Task: estimate the HSE06 result for the (100) surface of RhCo5Ni2 [Pmmn] (10.1 Å film) (remark: doubtful: it includes the strain energy of another functional's geometry).
Answer: surface energy per unit area 1.50 J/m2

Task: estimate the PBEsol result for V2CrPd [Ama2].
Answer: ΔH_f -0.05 eV/atom

Q: What does PET-OMat-S (machine-learned potential) give for ZrSc₂Ir₆Co₃ [C2/m, monoclinic]?
A: The volume per atom is 14.6 Å3/atom.

Q: What does LDA give for Ba₃LaO₄ [C2/m, monoclinic]?
A: The calculated E_g is 0.00 eV.

Q: What does optB86b-vdW+U give for orthorhombic SrCuO₂?
A: The N(E) within ~0.4 eV of E_F is 0.163 states/eV per atom.

Q: What does BEEF-vdW give for BaHfSe₃ [Cmcm, orthorhombic]?
A: The calculated E_g is 0.45 eV.

Q: What does r2SCAN+SOC give for LaCu₂P₂ [I4/mmm, tetragonal]?
A: The volume per atom is 17.1 Å3/atom.

Q: What does LDA give for As at the N position in MgZr₃N [Pm3̄m, cubic] (1 in 8)?
A: The N(E) within ~0.4 eV of E_F is 0.638 states/eV per atom.

Task: estimate the r2SCAN result for Ga at the vanadium position in A15 V₃Au (1 in 24).
Answer: lattice constant a 4.845 Å, mean distance between the dopant and its 14 nearest neighbours 2.839 Å and change in average atomic volume 0.316 %

Q: What does HSE06+D3 give for Cu₂SnBr₆ [R3̄, rhombohedral]?
A: The lattice constant a is 6.751 Å, the c lattice constant is 19.50 Å, the volumetric mass density is 4.693 g/cc, the average distance from each atom to its closest neighbor is 2.410 Å and the avg. interlayer spacing is 6.501 Å.

Task: estimate the HSE06 result for Se at the Te position (site 6 of 7) in W₄STe₇ [Pm, monoclinic] (1 in 14).
Answer: calculated maximum bandgap in the neighbourhood of the Fermi energy 0.970 eV and calculated energy of the lowest unoccupied state relative to the highest occupied state 0.970 eV

Q: What does r2SCAN+rVV10 give for a neutral Rh-on-Co antisite in RhCoAl2 [Fm-3m] (32-atom cell, from the pure elements)?
A: The defect formation enthalpy ΔH_f is -1.27 eV.

Task: estimate the r2SCAN+D3(BJ) result for the (1 1 0) face of Zn₃Al [P4/mmm, tetragonal] (11.8 Å film).
Answer: surface energy per unit area 1.35 J/m2

Q: What does PET-OMAD-S (machine-learned potential) give for the (1 0 0) face of Zn₆S₅Te [C2, monoclinic] (17.4 Å film)?
A: The surface energy per unit area is 0.49 J/m2.

Task: estimate the HSE06 result for the (100) surface of VNbO4 [Cmm2] (6.6 Å film).
Answer: total magnetic moment per atom 0.33 μB/atom

Q: What does r2SCAN give for Ca substituting for Y in LaYPd6 [P4/mmm] (1 in 4)?
A: The N(E) within ~0.4 eV of E_F is 0.444 states/eV per atom.

Q: What does LDA give for Hg at the Na position (site 3 of 3) in Na₃InCl₆ [R3, rhombohedral] (1 in 9) (remark: doubtful: the moment doesn't fit the electron count, so bands are partly filled on this k-mesh)?
A: The net μ_spin per cell is 0.777 μ_B and the maximum atom-resolved spin moment is 0.270 μ_B.

Task: estimate the MGGAC result for Ru at the Fe position (8-fold site) in xifengite (Fe₅Si₃) (1 in 20).
Answer: N(E) within ~0.4 eV of E_F 0.655 states/eV per atom, spin polarization ratio near the Fermi energy -61.20 %, net μ_spin per cell 38.23 μ_B and maximum atom-resolved spin moment 2.443 μ_B

Task: estimate the HLE17 result for the (1 0 0) face of RbNaO [P4/nmm, tetragonal] (10.1 Å film).
Answer: electron affinity χ 1.37 eV

Q: What does PBEsol give for Cr at the Mn position in V₃Mn₂Fe [P4/mmm, tetragonal] (1 in 8) (remark: doubtful)?
A: The net μ_spin per cell is 0.983 μ_B.

Q: What does r2SCAN+D3(BJ) give for HfZrSeTe₃ [Cm, monoclinic]?
A: The volume per atom is 29.7 Å3/atom.

Q: What does r2SCAN+D3(BJ) give for Li₂UBr₆ [P3̄1c, trigonal] (remark: not the ground state; doubtful: the cells may be in different spin or electronic states, so their differences needn't come from the stated change)?
A: The electron effective mass m* is 7.39 mₑ.

Task: estimate the SevenNet-l3i5 (machine-learned potential) result for MoZr3O8 [C222].
Answer: volume per atom 14.6 Å3/atom

Task: estimate the LDA result for a neutral interstitial O atom in Cs₂TaBr₆ [Fm3̄m, cubic] (36-atom cell, from the pure elements) (remark: doubtful: it includes the strain energy of another functional's geometry).
Answer: defect formation enthalpy ΔH_f -3.18 eV

Task: estimate the PBEsol result for the (1 0 0) face of CoPt₈ [I4/mmm, tetragonal] (4.1 Å film).
Answer: work function φ 5.26 eV

Q: What does PBEsol give for the (100) surface of BeAg2SnSe4 [I-4] (8.8 Å film)?
A: The calculated E_g is 0.79 eV.

Task: estimate the r2SCAN result for the (0 0 1) face of Au₃Sn₂Ge₂ [C2/m, monoclinic] (6.2 Å film).
Answer: N(E) within ~0.2 eV of E_F 0.481 states/eV per atom

Q: What does PBEsol give for Ag₃AuSn [Cm, monoclinic]?
A: The bulk modulus K is 113 GPa.

Task: estimate the HSE06 result for Sn substituting for Al (7-fold site) in Sr3Au2Al7 [C2/m] (1 in 21).
Answer: N(E) within ~0.4 eV of E_F 0.342 states/eV per atom

Task: estimate the PET-OMAD-S (machine-learned potential) result for YZr₂Ga [Cmcm, orthorhombic] (remark: without LO-TO splitting).
Answer: highest optical phonon frequency at Γ 191 1/cm

Q: What does SOGGA give for TaNbP2 [Pc]?
A: The ΔH_f is -1.09 eV/atom.

Task: estimate the r2SCAN result for neutral antisite Ru on the Al sublattice (next to 6 Al, 4 Cu and 4 Ru) in Ru₂Co₂CuAl₅ [P4/mmm, tetragonal] (40-atom cell).
Answer: N(E) within ~0.4 eV of E_F 0.459 states/eV per atom